Simulation summary

The reaction C3H9Si* + H2 → C3H10Si + H* at a full inhibitor layer of (diethylamino)trimethylsilane (bound by SiMe3(NEt2) + H* → SiC3H9* + C4H11N; 0.7 per nm²) on methylated amorphous SiO2 (a model of SiOCH), with 2.8 Si-CH3 and 1.4 OH per nm² (1.45 nm² cell, gas at 10 Pa) was studied in transition-state theory on HSE06-D3(BJ)//r2SCAN+rVV10 (remark: r2SCAN+rVV10 missed its lab check on layers' densities and losses; one patch of a glass that a learned potential made; the slab may have a lower form), where its Arrhenius activation energy of the reaction from the adsorbed state (250 °C) equals 2.62 eV, its log10 of the rate constant of the reaction from the adsorbed state in s⁻¹ (250 °C) equals -14.7, its log10 of the reverse rate constant in s⁻¹ (250 °C) equals -3.9, its Arrhenius activation energy of desorption of the gaseous product (250 °C) equals 0.45 eV, its log10 of the rate constant of desorption of the gaseous product in s⁻¹ (250 °C) equals 11.3 and its log10 of the reaction probability per collision (250 °C) equals -27.4.

Within rev-vdW-DF2, the reaction CH* → C* + H* on Al-terminated γ-TiAl(110) is found to have a C-H distance in the transition state (breaking bond) of 1.67 Å, a magnitude of the transition state's imaginary frequency (rigid slab) of 1091 cm-1, a net Bader charge on the adsorbate in the transition state of -2.43 e and a zero-point correction to the forward barrier of -0.14 eV.

the aqueous cleavage of the Si-Br bond of Si(SiH3)3-Br (a cluster model of silicon after a halogen's etch) by water (helped by F⁻) (3 additional explicit H₂O, etchant at 1 mol L⁻¹, associative reaction path) was studied in ωB97M-V/C-PCM//B3LYP-D4 (remark: this method missed its lab check; no saddle was found, so a constrained structure stands in for it; in ωB97M-V/SMD it lies below a neighboring minimum, so is no barrier from that side), where its Gibbs energy of the first transition state relative to the separated reactants (Si-O forms, 25 °C) equals 32.1 kJ/mol.

A surface Mo atom (bonded to 10 Mo, and to O of the adsorbate; level with the adsorbate-free surface's top heavy atom; one of 2 alike) beside intact adsorbed hexafluoroacetylacetone (enol) on clean Mo(110) surface (adsorbate coverage of 0.89 per nm²) was studied in r2SCAN ΔSCF on r2SCAN+rVV10 geometries (remark: its lab check passed, but had no case like this), where its core-level Mo 3d5/2 binding energy (from the Fermi level, calibrated to one measured line) equals 227.74 eV, its core-level Mo 3d5/2 binding-energy shift (relative to the substrate's own line) equals -0.15 eV, its initial-state part of the Mo 3d5/2 shift (relative to the substrate's own line) equals -0.02 eV and its final-state (screening) part of the Mo 3d5/2 shift (relative to the substrate's own line) equals -0.13 eV.

An O atom (in C5H2F6O2; bonded to C, and to Si of the surface; accepting an H bond from O) of reacted hexafluoroacetylacetone (enol) (inserted into a surface Si-Si bond) on Si(100)-(2×1), with one OH and one H on each dimer, and every OH on the same side of the row (coverage 0.85 per nm²) was studied in r2SCAN ΔSCF on r2SCAN+rVV10 geometries (remark: its lab check passed, but had no case like this; other products may be lower), where its core-level O 1s binding energy (from the vacuum level of the adsorbate-free surface, calibrated to one measured line) equals 536.79 eV.

outward diffusive transport of nitrogen at the stepped (211)-oriented Ir surface (1.4 N atoms/nm², from the lowest-energy site at a depth of 2.15–4.3 Å to the lowest-energy site within 2.15 Å below the surface) was studied in RPBE on rescaled rev-vdW-DF2 geometries, where its overall barrier (without zero-point energy) equals 1.64 eV.

Within LAK on r2SCAN geometries, an H atom (of a hydroxyl; nearest O at 0.981 and 2.00 Å; its O has Zn at 2.05 Å (which has 5 O), In at 2.21 Å (5 O), In at 2.37 Å (6 O)) at interstitial H (charge +1; as a hydroxyl; nearest metals In at 2.6 Å, In at 2.6 Å, Zn at 2.8 Å, In at 2.8 Å and Zn at 3.0 Å) in low-density amorphous InGaZnO4 (4.75 g/cm³) (remark: such values missed their lab check, which had only other elements; a learned potential made the glass) is found to have a quadrupole coupling C_Q of ²H of 0.248 MHz and a field-gradient asymmetry η of 0.07.

Within PBEsol (partly with r2SCAN force constants) + T-matrix and Boltzmann transport, substitutional La on the Al site (LaAl) in aluminum nitride (neutral point defects, number density 1·10²⁰ cm⁻³) (remark: the same calculation in r2SCAN missed its lab check; from a small supercell, whose images affect the defect strongly) is found to have a mean phonon-defect scattering rate from the force-constant change alone (2 THz) of 2.5 ns⁻¹, a mean phonon-defect scattering rate from the force-constant change alone (3 THz) of 23 ns⁻¹, a mean phonon-defect scattering rate from the force-constant change alone (4 THz) of 200 ns⁻¹, a mean phonon-defect scattering rate from the force-constant change alone (6 THz) of 140 ns⁻¹, a mean phonon-defect scattering rate from the force-constant change alone (8 THz) of 110 ns⁻¹ and a mean phonon-defect scattering rate from the force-constant change alone (12 THz) of 38 ns⁻¹.

Within PBE0-D3(BJ)//ωB97X-D3(BJ), the gas-phase dissociation WF5(NHtBu) → WF5 + NHtBu (remark: not checked against measurements) is found to have a bond dissociation energy at 0 K of 3.23 eV.

Within r2SCAN + a Boltzmann size-effect model, Cu2ScAl (space group Fm-3m) ((001) top surface, current in that plane and perpendicular to [110], single crystal with fully diffuse surfaces) (remark: not checked against measurements; its bulk resistivity comes from a calculation that missed its lab check) is found to have a thin-film resistivity at 295 K (5 nm thick) of 20.9 μΩ cm, a thin-film resistivity at 295 K (10 nm thick) of 17.2 μΩ cm and a thin-film resistivity at 295 K (20 nm thick) of 15.2 μΩ cm.

Within r2SCAN on r2SCAN+rVV10 geometries, a freestanding (101)-oriented tetragonal HfO2 (P42/nmc) thin film with a thickness of 5 cation layers (indices for (a, b, c) = (3.6, 3.6, 5.2) Å, 1 H2O(ads) per 45 Å² on each side) (remark: not checked against measurements; sensitive to the arrangement of H) is found to have a magnitude of the difference between its faces' vacuum levels of 0.02 eV.

Pbca ZrO2 doped with Nb on 12.5% of cation sites, charge-compensated by vacancies on 3.12% of cation sites (fully relaxed, single Zr27Nb4O64 SQS) was studied in r2SCAN+rVV10, where its volume per cation site equals 33.23 Å³.